* Ba3Ge2Te6(01-12) (R-3c): DFT-r2SCAN (remark: perhaps lowered by a distortion) E_surf 0.24 J m-2